Computed values

CaTlO6Br (P312) by r²SCAN+D3(BJ)-ATM => formation energy from the elements -0.72 eV atom⁻¹
Cd3GaIn2P3Se3 (Cm), external pressure of 2 GPa by r2SCAN => lowest q = 0 optical phonon frequency ν_opt (minus sign if imaginary) 42.11 cm-1